DFT results

Ca3SrPo4 (Pm-3m); DFT-r2SCAN; hole effective mass m_h* harmonically averaged over directions: 0.270 m_e; Hill shear modulus: 21.92 GPa; Hill-averaged Young's modulus: 54.20 GPa; elastic modulus C11: 78.28 GPa; elastic modulus C12: 12.22 GPa
Sr2CdZnO2Te2 (P3m1); SCAN+rVV10; hole effective mass m_h* harmonically averaged over directions: 0.351 m_e
brookite TiO2, [010]–[001] shear strain: +6.75%; DFT-PBEsol; hole effective mass m_h* harmonically averaged over directions: 1.634 m_e; total energy per atom referenced to zero strain: 12.97 meV atom⁻¹; shear stress: 5.676 GPa [observed: unstrained TiO2 (anatase, I41/amd): hole mass = 0.8 m_e]
ZnPb2S3 (Amm2); DFT-r2SCAN; hole effective mass m_h* harmonically averaged over directions: 0.570 m_e
NaRb2NF6 (Fm-3m); DFT-PBEsol (remark: doubtful); hole effective mass m_h* harmonically averaged over directions: 6.596 m_e
1T-HfSe2 (P-3m1); rev-vdW-DF2; hole effective mass m_h* harmonically averaged over directions: 0.280 m_e
low cristobalite (SiO2); MS2; hole effective mass m_h* harmonically averaged over directions: 1.966 m_e
CO2-III, P = 6 GPa; mBJ; hole effective mass m_h* harmonically averaged over directions: 2.774 m_e
C3H3BrN2O3 (P2_1/m), +1% equibiaxial strain in (001), other strain components zero; rVV10 (remark: doubtful); hole effective mass m_h* harmonically averaged over directions: 2.994 m_e
ZrAl2BaO6 (R32), P = 3 GPa; DFT-PBEsol; hole effective mass m_h* harmonically averaged over directions: 1.014 m_e
C20H17N3O3 (P1); mTASK (remark: doubtful); hole effective mass m_h* harmonically averaged over directions: 7.555 m_e
ZnO (P3m1), +2.4% strain along the [11-20] axis, no transverse cell relaxation; DFT (LDA); hole effective mass m_h* harmonically averaged over directions: 0.472 m_e [observed: unstrained ZnO (wurtzite, P63mc): hole mass = 0.59 m_e]